Simulation summary

compound	system	functional	remark	electron barrier (interface that the polarization points away from) [eV]	electron barrier (interface that the polarization points toward) [eV]	hole barrier (interface that the polarization points away from) [eV]	hole barrier (interface that the polarization points toward) [eV]
ferroelectric Pca2_1 Hf0.5Zr0.5O2(001) film sandwiched between Mo(110) electrodes under short-circuit conditions	8 cation planes thick, ordered alloy, bcc Mo strained to fit the film, abrupt single-domain model, polarization counted from cubic fluorite, with Nb in place of all the outermost cations and 1/2 O added for each outermost cation at its top interface, polarized away from the top interface	r2SCAN+rVV10	the same calculation in HSE06 missed its lab check	2.07	1.45	2.54	3.16
short-circuited SrRuO3/BaTiO3/SrRuO3 (001) capacitor with a tetragonal P4mm film and RuO2-terminated electrodes	monodomain ferroelectric of 17 cation planes with BaO terminations, biaxially strained by -3%, cubic-perovskite-type SrRuO3 epitaxially strained to it, atomically sharp interfaces	PBEsol with a finer k-mesh on r2SCAN+rVV10 geometries	the same calculation in HSE06 missed its lab check; sensitive to the k-mesh; sensitive to spin; carriers spilled into the film in r2SCAN+rVV10, so barriers and fields reflect a pinned band edge, not the interface	0.99	-0.17	0.88	2.04
ferroelectric Pca2_1 Hf0.5Zr0.5O2(001) film sandwiched between W(110) electrodes under short-circuit conditions	8 cation planes thick, ordered alloy, bcc W strained to fit the film, abrupt single-domain model, polarization counted from cubic fluorite, with 1/2 O removed for each outermost cation at its top interface, polarized away from the top interface	TASK on r2SCAN+rVV10 geometries	the same calculation in HSE06 missed its lab check	1.94	2.29	3.42	3.07
a shorted capacitor of polar (Pca21) Hf0.5Zr0.5O2 (111) between Ru(0001) electrodes	6 cation planes thick, ordered alloy, hcp Ru strained to fit the film, abrupt single-domain model, polarization counted from cubic fluorite, with 1/2 O added for each outermost cation at its top interface, polarized away from the top interface	LDA on r2SCAN+rVV10 geometries	the same calculation in HSE06 missed its lab check	1.94	1.72	2.01	2.24
w-Al0.67Sc0.33N(0001) capacitor (Al(111) electrodes, shorted, V = 0)	8 cation planes thick, ordered alloy with zigzag chains of the rarer cation, fcc Al strained to fit the film, abrupt single-domain model, with 2/3 N added for each outermost cation at its top interface, polarized away from the top interface	RPBE on r2SCAN+rVV10 geometries	the same calculation in HSE06 missed its lab check; an electrode reconstructed	0.85	0.91	2.10	2.04